Within r²SCAN+U, CsNpSbO6 [Imma] is found to have a nearest neighbours (Sb–O) of 1.96 Å, a nearest neighbours (Np–O) of 2.04 Å and a nearest neighbours (Cs–O) of 3.20 Å.
Within r²SCAN+U, K8Co3O8 [C2/m] is found to have a nearest neighbours (Co–O) of 1.71 Å and a nearest neighbours (K–O) of 2.64 Å.
Within r²SCAN, ZnRuMnNb [F4̄3m] is found to have a nearest neighbours (Mn–Zn) of 2.67 Å, a nearest neighbours (Nb–Mn) of 2.67 Å and a nearest neighbours (Nb–Ru) of 2.67 Å.
Rb2LiCaI5 [Cmc21] was studied in r²SCAN+rVV10, where its nearest neighbours (Li–I) equals 2.66 Å, its nearest neighbours (Ca–I) equals 3.07 Å and its nearest neighbours (Rb–I) equals 3.55 Å.